Simulation summary

With ωB97M-V//ωB97X-D3(BJ), we obtain for the gas-phase dissociation GaCl3(py)⁺ → GaCl2(py) + Cl⁺ (py: pyridine) (remark: not checked against measurements) a dissociation energy (T = 0 K) of 7.75 eV.
Calculations on cleavage of free MoFCl⁺ into MoCl and F with the charge retained on the F fragment with ωB97M-V//ωB97X-D3(BJ) (remark: not checked against measurements) yield a dissociation energy (T = 0 K) of 13.79 eV.
Calculations on the dissociation of rearranged GaH2F⁺ into GaHF and H⁺ in the gas phase with ωB97M-V//ωB97X-D3(BJ) (remark: not checked against measurements) yield a dissociation energy (T = 0 K) of 7.48 eV.
With ωB97M-V//ωB97X-D3(BJ), we obtain for the gas-phase dissociation GaCl3(PMe3)⁺ → GaCl2(PMe3)⁺ + Cl (remark: not checked against measurements) a dissociation energy (T = 0 K) of 1.36 eV.
With ωB97M-V//ωB97X-D3(BJ), we obtain for the gas-phase dissociation IrCl(NH2)⁺ → IrCl + NH2⁺ (remark: not checked against measurements) a dissociation energy (T = 0 K) of 5.67 eV.
Calculations on the gas-phase dissociation WPhCl5⁺ → WCl5⁺ + Ph with ωB97M-V//ωB97X-D3(BJ) (remark: not checked against measurements) yield a dissociation energy (T = 0 K) of 1.43 eV.
Calculations on the gas-phase dissociation BCl2(NHMe)⁻ → BCl(NHMe)⁻ + Cl with ωB97M-V//ωB97X-D3(BJ) (remark: not checked against measurements; the ion is at best metastable; a dipole-bound anion wouldn't show in this basis) yield a dissociation energy (T = 0 K) of 3.78 eV.
With ωB97M-V//ωB97X-D3(BJ), we obtain for loss of CO from gas-phase MnH(CO)2⁺ to form MnH(CO)⁺ (remark: not checked against measurements) a dissociation energy (T = 0 K) of 0.71 eV.
With ωB97M-V//ωB97X-D3(BJ), we obtain for the gas-phase dissociation Ir(acac)(CO)⁻ → Ir(CO)⁻ + acac (acac: acetylacetonato) (remark: not checked against measurements) a dissociation energy (T = 0 K) of 4.19 eV.
Calculations on OCH3⁻ formation by gas-phase elimination of atomic O from CH3OO⁻ (parent molecule: methylperoxyl radical) with ωB97M-V//ωB97X-D3(BJ) (remark: not checked against measurements) yield a dissociation energy (T = 0 K) of 2.20 eV.
With ωB97M-V//ωB97X-D3(BJ), we obtain for the gas-phase dissociation ZnEtF⁺ → ZnEt + F⁺ (remark: not checked against measurements) a dissociation energy (T = 0 K) of 13.12 eV.
With ωB97M-V//ωB97X-D3(BJ), we obtain for the gas-phase dissociation nPr⁻ → CH3CH2CH + H⁻ (parent molecule: propyl radical) (remark: not checked against measurements; a ground state's spin is unsure; the ion is at best metastable) a dissociation energy (T = 0 K) of 3.78 eV.